Computed values

When PdCu<sub>4</sub>Al<sub>2</sub> in I4/mmm is calculated with DFT-r2SCAN, the volume is 13 Å³ per atom. We ran DFT-r2SCAN on Zr<sub>5</sub>MnZn<sub>4</sub> in P4/mmm and found that its volume is 18 Å³ per atom. We ran r2SCAN+rVV10 on HfSe2S in P21/m and found that its volume is 22 Å³ per atom. We ran DFT-r2SCAN on Zr<sub>5</sub>ZnIn<sub>3</sub> in P6<sub>3</sub>/mcm and found that its volume is 22 Å³ per atom. We ran r2SCAN+rVV10 on La<sub>3</sub>CBr<sub>5</sub> in C2/c and found that its volume is 30 Å³ per atom. We ran DFT-r2SCAN on BaAg4In6 in P-6m2 and found that its volume is 24 Å³ per atom. We ran DFT-r2SCAN on SrY2Ir9 in R-3m and found that its volume is 18 Å³ per atom. When ScMg3Pt3 in Cmmm is calculated with DFT-r2SCAN, the volume is 18 Å³ per atom. We ran DFT-r2SCAN on Tl2Ra3O5Cl2 in I4/mmm and found that its volume is 21 Å³ per atom. We ran DFT-r2SCAN on CsAgF<sub>2</sub> in Cmcm and found that its volume is 20 Å³ per atom. When Rb<sub>2</sub>V<sub>3</sub>MoF<sub>12</sub> in R-3m is calculated with r2SCAN+U, the volume is 16 Å³ per atom. We ran r2SCAN+rVV10 on Sr<sub>2</sub>Ag<sub>4</sub>InBi<sub>3</sub> in P-4m2 and found that its volume is 27 Å³ per atom.